Calculated properties

- rhombohedral La₂CoNiO₆(112̄0) (R3̄), 8.1 Å film: DFT-PBEsol net spin moment 0.30 μB/atom
- trigonal Fe₂Te (P3̄m1), atomically thin sheet, 1 layer: r2SCAN+SOC net spin moment 1.74 μB/atom
- VMoF6 (R-3): LDA+U net spin moment 0.62 μB/atom
- MgMnPd6 (I4mm): DFT (r2SCAN) net spin moment 0.67 μB/atom
- monoclinic Ca₄FeMn₂C₅ (C2/m): hybrid DFT (HSE06) net spin moment 0.74 μB/atom
- monoclinic Co₃PtPd₂(100) (C2/m), 21.9 Å film: r2SCAN+rVV10 net spin moment 1.19 μB/atom
- Ru4FeIr4 (I4/mmm), (101) surface, 3.4 Å film: DFT-PBEsol net spin moment 0.45 μB/atom
- orthorhombic LuFeO₃(100), 11.0 Å film: hybrid DFT (HSE06) net spin moment 1.00 μB/atom
- tetragonal FeCoPd₄ (P4/mmm): GAM net spin moment 1.08 μB/atom
- PrAgSb2 (P4/nmm), (100) surface, 4.3 Å film: MS-PBEl net spin moment 0.61 μB/atom
- VSn3S3Se5 (Pm), sheet, 1 layer: HSE06+D3(BJ) net spin moment 0.08 μB/atom
- hexagonal Ta₂CoAl₃(101̄0) (P6₃/mmc), 4.4 Å film: DFT (r2SCAN) net spin moment 0.21 μB/atom